Computed values

[r2SCAN] CoLa2NiO6 [R-3, No. 148], +1.2% [11-20]/[1-100] shear strain: lowest Γ-point phonon frequency excluding acoustic modes (imaginary reported as negative) = 74.34 1/cm
[r2SCAN] Hg3Zn2S5 [R3m]: lowest Γ-point phonon frequency excluding acoustic modes (imaginary reported as negative) = 16.81 1/cm, phonon thermal conductivity κ_ph in the plane normal to c at 300 K = 0.878 W/(m K)